Calculations on Cu replacing Co (Cu_Co) (next to 8 Co, 2 Ta and 2 Ti) in monoclinic Ti2TaCo7Pt2 intermetallic (space group P2/m) (1 in 14) with DFT-PBEsol (remark: doubtful: it relaxed to a cell whose proportions differ from the given one's by over 8%) yield a substitution energy of 0.5 eV.

Calculations on Si replacing As (Si_As) in orthorhombic Ba2CdAsBi (space group Cmc2_1) (1 in 6) with DFT-PBEsol yield a substitution energy of 2.0 eV.

With optB88-vdW, we obtain for Hf replacing Ba (Hf_Ba) (site 1 of 3) in hexagonal perovskite Ba5Ta4O15 (1 in 5) (remark: doubtful: it includes the strain energy of another functional's geometry) a substitution energy of 4.1 eV.

Calculations on P replacing Sb (P_Sb) in monoclinic gold silver indium antimonide Au7AgIn2Sb2 (space group C2/m) (1 in 4) with DFT-PBEsol yield a substitution energy of 0.9 eV.

With DFT-PBEsol, we obtain for Ca replacing Hf (Ca_Hf) in tetragonal hafnium nickel silicide HfNi2Si2 (space group I4/mmm) (1 in 5) a substitution energy of 0.9 eV.

Calculations on Ba substituting for Sr in SrHfO3 (space group Pnma) (1 in 8) with DFT (r2SCAN) yield a substitution energy of 0.2 eV.

Calculations on As replacing S (As_S) in orthorhombic AgBiSBr2 (space group Cmcm) (1 in 6) with DFT (LDA) (remark: doubtful: it includes the strain energy of another functional's geometry) yield a substitution energy of 1.3 eV.

Calculations on Sn replacing Ge (Sn_Ge) in tetragonal zirconium nickel germanide Zr4NiGe (space group I422) (1 in 4) with PET-OMat-S (machine-learned potential) yield a substitution energy of 1.2 eV.

Calculations on Al replacing Ge (Al_Ge) in trigonal scandium cobalt gallium germanide Sc3CoGa3Ge2 (space group P31m) (1 in 6) with r2SCAN-L (remark: doubtful: it includes the strain energy of another functional's geometry) yield a substitution energy of 0.5 eV.

Calculations on Bi replacing Hg (Bi_Hg) in trigonal mercury oxide HgO (space group P3_221) (1 in 12) with rVV10 yield a substitution energy of -1.3 eV.

With DFT (r2SCAN), we obtain for Na replacing Cd (Na_Cd) in monoclinic silver cadmium indium selenide AgCdInSe3 (space group Cm) (1 in 6) a substitution energy of -0.1 eV.

Calculations on Ga replacing Cd (Ga_Cd) in monoclinic silver cadmium aluminum telluride AgCdAlTe3 (space group Cm) (1 in 6) with DFT (r2SCAN) yield a substitution energy of 1.2 eV.